DFT results

HSE06-D3//r²SCAN+rVV10 gives SH adsorbed on α-cristobalite SiO2(101) with 4.9 single silanols per nm² (coverage 0.61 per nm², intact) (remark: the same calculation in r2SCAN+rVV10 missed its lab check) an adsorption energy (negative if bound) of -0.44 eV.
HSE06-D3//r²SCAN+rVV10 predicts that InCl3 on fluorinated monoclinic HfO2(-111) with 18.3 F/nm² (associative (non-dissociative) adsorption at 0.76 nm⁻²) (remark: not checked against measurements; partly dissociated, with a bond stretched by over 18%; counts from the monomer, though the vapour can be largely dimers; the surface is metastable, as it has a lower form; a bond of the surface opens) has an adsorption energy (negative if bound) of -1.27 eV.
r²SCAN+rVV10 gives GaMe3 adsorbed on bare α-Al2O3(0001) (associative (non-dissociative) adsorption at 0.73 nm⁻²) (remark: not checked against measurements; at best metastable, as a reacted form is lower in r2SCAN+rVV10) an adsorption energy (negative if bound) of -1.80 eV.
rev-vdW-DF2 gives CH3CCC(CH3)O adsorbed on Al/Rh-terminated RhAl(110) (remark: this method missed its lab check) an adsorption energy (negative if bound) of -2.81 eV and a formation energy (against CH4(g), H2O(g) and H2(g)) of 4.66 eV.